1. Lu6In2O [Fm-3m], biaxial ε∥ = +2%, (001) plane: PBEsol density of states within about 0.2 eV of the Fermi energy 0.876 states/eV per atom, E_strained − E_unstrained 6.594 meV/atom, average in-plane normal stress (+ tensile, − compressive) 2.405 GPa
2. dolomite CaMgC2O6 [R-3], uniaxial ε_[11-20] = +1.6%, ε⊥ = 0: rev-vdW-DF2 E_strained − E_unstrained 1.494 meV/atom, stress along the uniaxial loading direction (positive for tension) 3.063 GPa
3. InSe3 [Cmcm]: rev-vdW-DF2 cell volume per atom 24.0 Å³/atom
4. Co2PtPd [P4/mmm], -0.5% [001] uniaxial strain: PBEsol cell volume per atom 12.8 Å³/atom
5. PtLi8 [I4/mmm], -3.6% (001) biaxial strain, out-of-plane dimension fixed: r²SCAN average nearest-neighbor distance 2.587 Å, distance from platinum to the furthest atom in its first coordination sphere 2.712 Å
6. ZrGeSi4N8 [I-4]: HSE06 computed energy gap 3.99 eV
7. Tl5AuO2Se [P4/mmm]: SCAN density of states within about 0.2 eV of the Fermi energy 0.171 states/eV per atom
8. niobium hemicarbide (Nb2C) [Pnnm]: PBEsol+DMFT computed energy gap 0.00 eV [expt.: NbC0.5 (alloy, orthorhombic): band gap 0 eV (a metal, no gap)]
9. NiAuAl4 [P3m1]: LDA (remark: doubtful: it includes the strain energy of another functional's geometry) ΔHf -0.23 eV atom⁻¹
10. Al4As3Sb [R3m], +1% [0001] uniaxial strain: PET-OMat-S (machine-learned potential) E_strained − E_unstrained 0.882 meV/atom, stress along the uniaxial loading direction (positive for tension) 1.131 GPa
11. CuAgSbO3 [Pc], under 10 GPa: r²SCAN+D3(BJ) computed Eg^dir 1.451 eV
12. CoMnVS4 [Cm], spin spiral, turn angle 120°: PBEsol cell length a 11.59 Å, b-axis lattice constant 3.148 Å, unit-cell edge length c 5.635 Å, ρ_calc 5.221 g/cm^3, average nearest-neighbor distance 2.239 Å
13. LiNbPt2 [P4/mmm], +1% biaxial strain in the (001) plane: r²SCAN cell volume per atom 14.6 Å³/atom
14. D1a WNi4: RPA@r²SCAN ΔHf -0.03 eV atom⁻¹
15. PdCo2Pt5Ni2 [P2/m], -1% uniaxial strain along [100]: HSE06 computed energy gap 0.00 eV
16. Zr2FeIr2CoAl2 [P-4m2]: HSE06 magnetic moment per atom 0.12 μB/atom
17. SrZrN2 [I-42d]: r²SCAN computed Eg^dir 2.870 eV
18. TiTaNb2W4 [C2/m]: rMS-RPBEl (remark: doubtful: it includes the strain energy of another functional's geometry) ΔHf -0.03 eV atom⁻¹
19. C5H5I3GaN [P21/c]: BEEF-vdW ΔHf -0.28 eV atom⁻¹
20. Hf4S [Pm-3m]: SCAN+rVV10 ΔHf -0.45 eV atom⁻¹
21. Pt3Pd4 [R3], at the lattice parameters of Pt3Ni4: AM05 density of states within about 0.2 eV of the Fermi energy 1.567 states/eV per atom
22. BaPdSi [P213]: PBEsol ΔHf -0.77 eV atom⁻¹
23. BaNb5O8 [P4/m], biaxial ε∥ = +0.75%, (001) plane: PET-OMAD-S (machine-learned potential) E_strained − E_unstrained 1.567 meV/atom, average in-plane normal stress (+ tensile, − compressive) 2.590 GPa
24. Ta3WGe3 [R3m]: PBEsol (remark: doubtful) density of states within about 0.2 eV of the Fermi energy 0.829 states/eV per atom
25. Mg6CuGa2 [P-62m]: PBEsol computed energy gap 0.00 eV
26. Sr3Sc4O9 [R3]: PBEsol computed energy gap 3.61 eV
27. C18H12N2Se2 [P-1]: rVV10 cell volume per atom 10.6 Å³/atom
28. Mg2SiGeO6 [P1], -0.75% [001] uniaxial strain: PET-OMat-S (machine-learned potential) cell volume per atom 11.3 Å³/atom
29. Ag2VCl5Br [I4mm]: PBEsol+DMFT largest persistent d-electron local moment in the paramagnet 2.119 μB, highest instantaneous on-site magnetic moment of the d electrons 2.426 μB
30. Y4SSe5 [C2/m]: r²SCAN computed energy gap 0.52 eV
31. Na2TlNbO4 [I-42m], biaxial ε∥ = +2%, (110) plane: MACE-MPA-0+D3(BJ) (machine-learned potential) cell volume per atom 17.1 Å³/atom
32. selenious anhydride (SeO2) [Fm-3m]: PBEsol+D3(BJ) computed energy gap 0.52 eV